Computed values

## thermal ALD of RuAl on Al-terminated RuAl(100) from Ru(CO)5, then AlCl3, then H2, doses: 10 Pa for 2 s then 100 Pa for 10 s then 100 Pa for 10 s, with 5 s purges
a mean-field microkinetic model on rev-vdW-DF2 (worse than guessing on published processes) results
remark: this model missed its lab check; growth from the precursor alone may be false; the model has no sink for the precursor's carbon, so any that stays limits growth; self-limited growth, off the film's composition, with solid C favoured; not yet steady
net Al loading per cycle at T = 400 °C: 0.11 atoms/nm²
net Ru loading per cycle at T = 400 °C: 0.29 atoms/nm²

## Ru(10-15) with adsorbed CCCHO
optB88-vdW//rev-vdW-DF2 results
remark: the same calculation in rev-vdW-DF2 missed its lab check
formation energy referenced to gas-phase CH4, H2O and H2: 3.06 eV